Q: What does r2SCAN on r2SCAN+rVV10 geometries give for a C atom (in C14H17Ru; bonded to H, 2 C and Ru; one of 5 alike) of the adsorbed product of the step Ru(EtCp)2 → C14H17Ru* + H* (Ru(EtCp)2 dissociates at a C-H bond of an ethyl's CH3) on bare (0001)-oriented ruthenium surface (at a coverage of 0.99/nm²) (remark: the product may have lower forms)?
A: The ground-state QTAIM charge of C is -0.15 e and the range (max − min) of C 1s shifts over like atoms in the initial-state approximation is 0.34 eV.

Task: estimate the harmonic transition-state theory on RPBE//rev-vdW-DF2 result for *MoO2Cl → *MoOCl + *O on Mo3Si(110) (Si-terminated) (remark: the barrier may be far too high, as the path may not begin at the reactant's lowest pose).
Answer: log10 kf(200 °C) in s⁻¹ 2.6, log10 kf(300 °C) in s⁻¹ 4.4, log10 kf(400 °C) in s⁻¹ 5.7 and log10 of the reverse rate constant in s⁻¹ at 300 °C, per site at unit coverages 5.7

Q: What does PBEsol on r2SCAN geometries give for Be on Nb's site at the coherent twin boundary on (112) in Nb in Im-3m (after sliding sideways from the ideal structure) (remark: not checked against measurements; the reference site may not be converged)?
A: The segregation energy at the site closest to the fault plane (negative = bound) is -0.120 eV.

Task: estimate the HSE06 on r2SCAN+rVV10 geometries result for an unsupported (112) nanosheet comprising 8 cationic layers of t-HfO2 (P42/nmc) (top and bottom surfaces each with 1 O swapped for as many NH per 36 Å², Miller indices of the 3.6 × 3.6 × 5.2 Å cell) (remark: not checked against measurements).
Answer: E_rel of the parent crystal (reference: bulk monoclinic P21/c) 154.7 meV per cation

Q: What does HSE06 hybrid DFT give for O_i-As_Si in 4H-SiC (4H polytype, charge 0, spin 1/2, on the quasi-cubic site of Si, about C1 symmetry, nucleus: C with 4 Si at 1.86 to 1.88 Å, 1.86 Å from the atom with the most spin) (remark: this charge is never the stable one; probably depends on the cell's size)?
A: The atomic spin population (Voronoi partitioning) is 0.026 electrons, the s contribution to the site's PAW-sphere spin magnetisation is 0.006 electrons and the p-projected spin magnetization within the atom's PAW sphere is -0.002 electrons.

Q: What does HSE06 + Boltzmann transport with a constant mean free path give for LaIrP in I41md (r2SCAN structure) (remark: the same calculation in r2SCAN missed its lab check; a component's sign depends on the scattering that is assumed)?
A: The ordinary Hall coefficient R0 at 295 K in a weak field parallel to a (negative for electron-like carriers) is 2.90 ×10⁻¹⁰ m³/C, the ordinary Hall resistivity per unit field ρH/B at 295 K for weak B along c (negative for electron-like conduction) is 0.950 ×10⁻¹⁰ m³/C and the ordinary ⟨RH⟩ (295 K, B → 0, orientation average) is 2.25 ×10⁻¹⁰ m³/C.

Q: What does r2SCAN meta-GGA give for 4H-SiC (P63mc) with In on 6.25% of the C sites (3.0×10²¹ cm⁻³) (periodic array of neutral dopants, site beside 4 Si (hexagonal), at the undoped r2SCAN lattice, site symmetry 3m, no spin-orbit coupling) (remark: not checked against measurements; another form is close in energy, and other methods may prefer it)?
A: The EV(doped) − EV(undoped) with the host cores aligned is -0.303 eV, the unfolded spectral weight of the valence band maximum is 71 % and the In character of the VBM is 0.4 %.

Task: estimate the harmonic transition-state theory on rev-vdW-DF2 result for CH3NC(CH3)NCH2(a) → CH3NC(CH3)NCH(a) + H(a) on the Rh(111) facet (remark: this method missed its lab check on barriers).
Answer: log10 kf(200 °C) in s⁻¹ 7.5, log10 kf(300 °C) in s⁻¹ 8.5, log10 kf(400 °C) in s⁻¹ 9.2, log10 of the reverse rate constant in s⁻¹ at 300 °C, per site at unit coverages 7.2 and log10 of the reactive sticking coefficient at 300 °C 0.0

Q: What does RPBE ΔSCF on r2SCAN+rVV10 geometries give for a Si atom (bonded to O and 3 C) of intact adsorbed SiMe3(OH) on bare CoSi2(111), ending in a Si-Co-Si trilayer (coverage 0.91 per nm²) (remark: not checked against measurements; the hole is probably overscreened in this small cell)?
A: The core-level Si 2p3/2 binding-energy shift (relative to Si bonded to O and 3 C in gaseous SiMe3(OH), after adding the adsorbate-free surface's work function) is 0.33 eV.

Q: What does LAK give for oxygen vacancy in TiN(001)/a-Al2O3/TiN(001) stack (+5.2 O/nm²) (interface 1, a-Al2O3 side, 3.9 Å from the electrode's surface plane, site bonded to 3 Al, 8.6×10¹³ /cm²) (remark: one site in one model; not checked against measurements)?
A: The E^f at EF of the metal electrode, vs. O2 molecules is 4.56 eV, the O scavenging energy, site to electrode interstitial (negative if favorable) is 6.27 eV, the energy cost of moving oxygen from this site into an existing nitrogen vacancy in the electrode (negative when favourable) is -0.18 eV and the ΔE for O transfer from this site to the nearest interface (negative = exothermic) is 1.96 eV.

Task: estimate the PBEsol + dilute-defect thermodynamics with r2SCAN vibrations result for interstitial Ni in Al3Ni in Pnma (in an open site, not as a dumbbell, lowest such form found) (remark: not checked against measurements).
Answer: base-10 logarithm of the equilibrium number of defects per lattice site at 400 °C in the stoichiometric compound -8.4, log₁₀ of the thermal-equilibrium defect concentration per lattice site at 400 °C for an 0.2 at.% Al excess -13.0 and log₁₀ of the thermal-equilibrium defect concentration per lattice site at 400 °C for an 0.2 at.% Ni excess -4.9

Q: What does DD-PBE0 on HSE06 geometries give for H_i-F_i in alpha-quartz SiO2 in P3221 (charge -1, spin 1/2, about C1 symmetry, nucleus: Si with 4 O at 1.66 to 1.72 Å and 1 F at 1.70 Å, 2.18 Å from the atom with the most spin) (remark: this charge is never the stable one)?
A: The atomic spin population (Voronoi partitioning) is 0.002 electrons.

Task: estimate the HSE06-D3(BJ)//r2SCAN+rVV10 result for the etch step *Al + *NH2 + HI(g) → *Al-I + NH3(g) (HI turning NH2 into NH3) on (0001) surface of AlN with 3/4 of the first-layer aluminum atoms bonded to NH2 and 1/4 to NH3 (in-plane cell area of 1.00 nm²) (remark: not checked against measurements; other bonds change too; the polar slab has an unscreened field).
Answer: reaction energy from separated reactants to separated products 1.35 eV

Task: estimate the rev-vdW-DF2 result for AlH(N(CH3)3)/CoAl(110) (Al/Co termination).
Answer: sum of net atomic Bader charges over the adsorbate 0.95 e, ΔΦ_ads at an area of 0.91 nm² per adsorbate -2.52 eV and ω_max of the adsorbate (harmonic) 3042 cm-1

Task: estimate the a collision-limit estimate on ωB97M(2)//PBE0-D3(BJ) result for the gas-phase reaction Fe(acnac)3 → Fe(acnac)2 + acnac (acnac: 4-methylamino-3-penten-2-onato) (remark: not checked against measurements; the functionals disagree widely; far from the other functionals; a ground state's spin is unsure).
Answer: upper-bound log10 k(p→∞) at 200 °C, with k in s⁻¹ -4.8, upper-bound log10 k(p→∞) at 300 °C, with k in s⁻¹ 0.2 and upper-bound log10 k(p→∞) at 400 °C, with k in s⁻¹ 3.6

Q: What does HSE06 hybrid DFT give for Mo on In's site in InAl7N8 in Cm (an ordered alloy) (remark: less sure for a partly filled d or f shell; the host's gap may be too narrow)?
A: The ε(0/-) − Ev is 4.23 eV and the Ec − ε(0/-) is 0.32 eV.